Calculated properties

1. InGaZnO4 (amorphous), O atom (bonded to 1 In and 2 Ga; 3.62 Å from the defect) at interstitial H (charge +1; as a hydroxyl; nearest metals Ga at 2.4 Å, Zn at 2.6 Å, Ga at 2.6 Å, Ga at 3.1 Å and Zn at 3.1 Å): r2SCAN meta-GGA (remark: such values missed their lab check; a learned potential made the glass) NQCC C_Q for ¹⁷O 4.16 MHz, asymmetry parameter of the nuclear quadrupole interaction 0.49
2. amorphous ternary oxide containing indium and gallium in a mole ratio of 1 to 1, O atom (bonded to 2 In and 1 Ga; to 3 In and 1 Ga without the defect; 3.62 Å from the defect) at interstitial H (charge +1; as a hydroxyl; nearest metals Ga at 2.4 Å, In at 2.7 Å, In at 2.8 Å, Ga at 3.1 Å and Ga at 3.3 Å): r2SCAN meta-GGA (remark: such values missed their lab check; a learned potential made the glass) NQCC C_Q for ¹⁷O 4.89 MHz, asymmetry parameter of the nuclear quadrupole interaction 0.77
3. amorphous phase of In-Ga-Zn-O with 3:1:2 cation stoichiometry, O atom (bonded to 1 In, 1 Ga and 2 Zn; 2.62 Å from the defect) at interstitial H (charge -1; as H on metal; nearest metals Zn at 1.7 Å, Ga at 1.8 Å, In at 2.6 Å, Ga at 3.2 Å and Zn at 3.2 Å): r2SCAN meta-GGA (remark: such values missed their lab check; a learned potential made the glass; usually not the lowest form at this charge) NQCC C_Q for ¹⁷O 2.74 MHz, asymmetry parameter of the nuclear quadrupole interaction 0.36
4. amorphous In-Ga-Zn oxide (In:Ga:Zn = 10:1:1), O atom (bonded to 4 In; 2.74 Å from the defect) (the higher in coupling of 2 such) at an O vacancy holding one H (charge +1; as H on metal; the missing O was bonded to 4 In; nearest metals In at 2.2 Å, In at 2.2 Å, In at 2.3 Å, In at 2.3 Å and In at 3.4 Å): LAK on r2SCAN geometries (remark: such values missed their lab check; a learned potential made the glass) NQCC C_Q for ¹⁷O 2.83 MHz
5. amorphous phase of In-Ga-Zn-O with 1:4:1 cation stoichiometry, O atom (neighbours Zn at 1.84 Å (which has 4 O), Ga at 1.92 Å (5 O), Ga at 1.93 Å (5 O); 2.4 Å from the defect) at interstitial H (charge -1; as H on metal; nearest metals Ga at 1.6 Å, Ga at 2.5 Å, In at 2.7 Å, Ga at 2.9 Å and Ga at 3.4 Å): HSE06 on r2SCAN geometries (remark: such values missed their lab check; a learned potential made the glass; usually not the lowest form at this charge) NQCC C_Q for ¹⁷O 5.40 MHz, asymmetry parameter of the nuclear quadrupole interaction 0.24
6. amorphous phase of In-Ga-Zn-O with 2:1:1 cation stoichiometry, O atom (bonded to 2 In, 1 Ga and 1 Zn; 3.97 Å from the defect) at an O vacancy holding one H (charge -1; as H on metal; the missing O was bonded to 1 In and 2 Ga; nearest metals Ga at 1.9 Å, In at 2.0 Å, Ga at 2.7 Å, Zn at 3.1 Å and Zn at 3.3 Å): r2SCAN meta-GGA (remark: such values missed their lab check; a learned potential made the glass; it may ionize in a larger cell; metals trap two of the electrons, and in HSE06 such forms are almost never as stable as charge +1) NQCC C_Q for ¹⁷O 1.80 MHz, asymmetry parameter of the nuclear quadrupole interaction 0.09
7. amorphous phase of In-Ga-Zn-O with 4:2:3 cation stoichiometry, O atom (bonded to 1 In and 2 Ga; 3.70 Å from the defect) at an O vacancy (charge +2; the missing O was bonded to 1 Ga and 2 Zn; nearest metals Zn at 2.0 Å, Ga at 2.1 Å, Zn at 2.3 Å, In at 3.5 Å and Ga at 3.6 Å): r2SCAN meta-GGA (remark: such values missed their lab check; a learned potential made the glass) NQCC C_Q for ¹⁷O 4.55 MHz, asymmetry parameter of the nuclear quadrupole interaction 0.40
8. amorphous ternary oxide containing gallium and zinc in a mole ratio of 1 to 5, O atom (bonded to 4 Zn at 1.93 to 2.05 Å) (the higher in coupling of 2 such), defect-free, quenched sample 2: LAK on r2SCAN geometries (remark: such values missed their lab check; a learned potential made the glass) NQCC C_Q for ¹⁷O 1.50 MHz
9. amorphous phase of In-Ga-Zn-O with 4:1:1 cation stoichiometry, O atom (bonded to 4 In; 3.11 Å from the defect) at interstitial H (charge -1; as a hydroxyl; nearest metals Ga at 2.4 Å, In at 2.6 Å, In at 2.7 Å, In at 2.8 Å and In at 3.2 Å): HSE06 on r2SCAN geometries (remark: such values missed their lab check; a learned potential made the glass; metals trap two of the electrons, and in HSE06 such forms are almost never as stable as charge +1; includes a lasting rearrangement of the glass) NQCC C_Q for ¹⁷O 2.65 MHz
10. amorphous phase of In-Ga-Zn-O with 2:2:1 cation stoichiometry, O atom (bonded to 2 In and 2 Ga at 1.86 to 2.31 Å), defect-free, quenched sample 3: r2SCAN with semicore states (remark: such values missed their lab check; a learned potential made the glass) NQCC C_Q for ¹⁷O 3.05 MHz
11. In2O3 (amorphous), O atom (bonded to 4 In; 3.81 Å from the defect) at an O vacancy holding one H (charge +1; as H on metal; the missing O was bonded to 3 In; nearest metals In at 2.1 Å, In at 2.3 Å, In at 3.1 Å, In at 3.7 Å and In at 3.9 Å): r2SCAN meta-GGA (remark: such values missed their lab check; a learned potential made the glass; includes a lasting rearrangement of the glass; the sign means little, as η is near 1) NQCC C_Q for ¹⁷O 2.69 MHz, asymmetry parameter of the nuclear quadrupole interaction 0.95